PbIn2CaBr6 (R3, #146), +3% strain along the [0001] axis, no transverse cell relaxation by DFT (PBEsol) → static relative permittivity 15.0
ordered TiAuIn1.5Ga0.5 (Fmmm, #69) by PET-MAD-S 1.6 (machine-learned potential) → average volume per atom 18.4 A^3/atom